First-principles data

According to r²SCAN+U, NiPtO2 in R-3m, No. 166 has a states at the Fermi level of 0.35 per eV per atom.